formula & space group & theory & remark & highest phonon wavenumber at q = 0 (without LO–TO splitting) [cm^-1] \\
\hline
AlAuGeTe$_3$ & #160 & r²SCAN+rVV10 & without LO-TO splitting & 368 \\
BiInLi$_2$S$_4$ & #15 & r2SCAN & without LO-TO splitting & 327 \\